formula	space group	method	remark	result
V3Ru4Ge	R-3m	r²SCAN	-	CIELAB lightness L* 83; a* value -1; color parameter b* 2; chroma in the CIE L*a*b* colour space 2
Li₄CrW₂SbO₁₂	P1, triclinic	r2SCAN+U	-	Sb NQCC (absolute value) 41.0 MHz; max. NQR freq. (Sb) 12.0 MHz
La₆FeGe₂	P6̄2m, hexagonal	r²SCAN	-	plasma frequency 1.64 eV; root mean square (RMS) electron velocity on the Fermi surface 2.01 ×10⁵ m/s; ρλ 39.7 ×10⁻¹⁶ Ω m²; lowest Drude plasma frequency 1.28 eV; largest principal value of ωp 2.19 eV; product of bulk resistivity and mean free path (ρ0λ) along the optimal axis 24.6 ×10⁻¹⁶ Ω m²
Sr₂SmPaO₆	P2₁/c, monoclinic	r²SCAN	4f levels left out	energy above hull (E_hull) 0.0 meV atom⁻¹; mass density 6.77 g cm⁻³
ZnMn2F6	P42/mnm	r2SCAN+U	-	bulk modulus B0 102 GPa
Cs3Rb3CdBr8	R-3m	r2SCAN+rVV10 shifted to the HSE06 gap	-	direct-transition absorption onset at α = 1 × 10⁴ cm⁻¹ 4.68 eV; calculated onset–gap separation (E_onset − E_gap) 0.12 eV; direct-transition absorption onset at α = 10 × 10⁴ cm⁻¹ 5.29 eV; absorption coefficient at 589 nm from direct transitions 0.00 per μm; ideal solar conversion efficiency of a 0.5 micron thick PV cell without phonon-assisted absorption 0.0 %
ZrTiBi	Cmcm, orthorhombic	r²SCAN	-	avg. Bader vol. (Zr) 19.2 Å³; avg. Bader vol. (Ti) 15.4 Å³; avg. Bader vol. (Bi) 29.9 Å³
Rb₃TlMn₂Br₉	P3̄m1, trigonal	r2SCAN+U+rVV10	-	Tl 6s contribution to N(EF) in states per eV per Tl atom 0.82; Tl 6p contribution to N(EF) in states per eV per Tl atom 0.002; Mn 3d contribution to N(EF) in states per eV per Mn atom 0.094; Br 4p contribution to N(EF) in states per eV per Br atom 0.12
Y3In3TiSe8	R-3m	r2SCAN+rVV10	-	reflectance at 450 nm 32 %; reflectance at 550 nm 27 %; reflectance at 633 nm 25 %; reflectance at 650 nm 25 %
Mg₄CoZn	I4/mcm, tetragonal	r²SCAN	-	shortest Mg–Co bond length 2.66 Å; shortest Co–Zn bond length 2.76 Å
Tl₂SrVCl₆	R3̄, rhombohedral	r2SCAN+U+rVV10	-	EFG tensor eigenvalue Vzz for Tl 4.43 ×10²¹ V/m²; Tl-site field-gradient asymmetry parameter 0.00; EFG tensor eigenvalue Vzz for Sr 3.23 ×10²¹ V/m²; Sr-site field-gradient asymmetry parameter 0.00; Sr NQCC (absolute value) 23.9 MHz; max. NQR freq. (Sr) 3.98 MHz
Ca₃Ga₄Ge₂	C2/m, monoclinic	r²SCAN	-	mean ε2 over 800–2500 nm (interband only, no Drude term) 11
Eu₂Co₂GeC	Immm, orthorhombic	r²SCAN	-	plasma frequency 1.70 eV; root mean square (RMS) electron velocity on the Fermi surface 1.68 ×10⁵ m/s; ρλ 36.0 ×10⁻¹⁶ Ω m²; lowest Drude plasma frequency 0.70 eV; largest principal value of ωp 2.59 eV; product of bulk resistivity and mean free path (ρ0λ) along the optimal axis 18.0 ×10⁻¹⁶ Ω m²
C₆H₈BrNO	P2₁/c, monoclinic	r2SCAN+SOC	-	r2SCAN+SOC band gap 3.99 eV
RbEuGeS4	P21	r2SCAN+rVV10	-	Eu 5d contribution to N(EF) in states per eV per Eu atom 0.038; Eu 4f contribution to N(EF) in states per eV per Eu atom 1.20; Ge 4s contribution to N(EF) in states per eV per Ge atom 0.002; Ge 4p contribution to N(EF) in states per eV per Ge atom 0.005; S 3p contribution to N(EF) in states per eV per S atom 0.20
PtInTe₄	C2/m, monoclinic	r2SCAN+rVV10	-	abs. cross section per particle volume (small sphere in water, 400–700 nm) 14 μm²/μm³; abs. cross section per particle volume (small sphere in water, 700–1350 nm) 4.2 μm²/μm³
YCo₂Ga₅	Immm, orthorhombic	r²SCAN	-	shear modulus 44.9 GPa; tensile modulus 118 GPa; Poisson's ratio (μ) 0.31; mass density 7.22 g cm⁻³; K 104 GPa; elastic anisotropy (universal index) 0.39
C20H18	P-1	r2SCAN+rVV10	-	shortest C–H bond length 1.08 Å; dNN(C–C) 1.34 Å
BaNd₂Ti₃O₁₀	Cmcm, orthorhombic	r²SCAN	-	Pugh's ductility index (B/G) 2.04; longitudinal sound velocity vL 6.42 km s⁻¹; shear wave velocity 3.49 km s⁻¹; Debye sound velocity vD 3.89 km s⁻¹; Debye characteristic temperature 492 K; glass limit of κ_lat 1.3 W/(m·K)
SbSF	Pnma	r2SCAN+rVV10	-	S NQCC (absolute value) 10.2 MHz; max. NQR freq. (S) 5.33 MHz; EFG tensor eigenvalue Vzz for F -8.27 ×10²¹ V/m²; F-site field-gradient asymmetry parameter 0.69
Na5H7S4O18	P-1	r²SCAN	-	volume per atom 10.8 A^3/atom
Fe₂Co₅Ir	I4/mmm, tetragonal	r²SCAN	-	avg. Bader vol. (Fe) 10.6 Å³; avg. Bader vol. (Co) 10.9 Å³; avg. Bader vol. (Ir) 17.5 Å³
CaLaFeSnO₆	Pc, monoclinic	r2SCAN+U	-	effective hole mass along a direction 13° from the a axis 2.8 m0; hole effective mass along b 3.0 m0; effective hole mass along a direction tilted 13° from the normal to the a–b plane 3.5 m0
Ru₂NbIn	P4/mmm, tetragonal	r²SCAN	-	bulk modulus B0 212 GPa
Ca₂Pt₆Si₃	P6̄2m, hexagonal	r²SCAN	-	bulk modulus B0 147 GPa
Pb2CoPoO6	P-1	r2SCAN+U	-	volume per atom 13.7 A^3/atom
DyPt₃B	P4mm, tetragonal	r²SCAN	-	elastic stiffness constant C11 277 GPa; elastic stiffness constant C12 165 GPa; elastic stiffness constant C13 159 GPa; elastic stiffness constant C33 263 GPa; elastic stiffness constant C44 47.7 GPa; elastic stiffness constant C66 127 GPa
CaLaAsTe	R3m, rhombohedral	r2SCAN+SOC	-	valence-band split-off energy 0.50 eV; spin-splitting energy ΔE (VB) 0.00 meV; conduction-electron spin splitting 0.00 meV; conduction band spin splitting parameter αc 0.17 eV Å
ScZr₂Ga₆	P6/mmm, hexagonal	r²SCAN	-	plasma frequency 3.74 eV; root mean square (RMS) electron velocity on the Fermi surface 5.31 ×10⁵ m/s; ρλ 19.7 ×10⁻¹⁶ Ω m²; lowest Drude plasma frequency 3.16 eV; largest principal value of ωp 4.00 eV; product of bulk resistivity and mean free path (ρ0λ) along the optimal axis 17.0 ×10⁻¹⁶ Ω m²
RbCuPuCl₅	C2/c, monoclinic	r2SCAN+U	-	energy above hull (E_hull) 53 meV atom⁻¹; mass density 3.82 g cm⁻³
ScZrZn₄	Immm, orthorhombic	r²SCAN	-	Sc 3d contribution to N(EF) in states per eV per Sc atom 1.21; Zr 4d contribution to N(EF) in states per eV per Zr atom 1.66; Zn 3d contribution to N(EF) in states per eV per Zn atom 0.020
ordered Hf₀.₂₅Zr₀.₇₅Sb	R3, rhombohedral	r²SCAN	-	interband part of Im ε(ω) at a photon energy of 3 eV 14; interband part of Im ε(ω) at a photon energy of 5 eV 13